Simulation summary

1. Be17 Mg2 [R-3m]: r2SCAN+rVV10 formation energy 0.06 eV per atom
2. Co1 La6 Sn2 [Amm2]: r²SCAN theoretical band gap 0.00 eV